formula & system & method & remark & d(Ru–O), mean over bonds between added atoms and substrate [Å] & average Ru-Ru bond length between deposited atoms and substrate atoms [Å] \\
\hline
hcp Ru(0001) under a thin melt-quenched RuO2 layer & layer of 41 atoms per nm², mean of 2 samples, 101 Å² surface cell & DFT-r2SCAN & a learned potential made the layer & 2.06 & 3.07 \\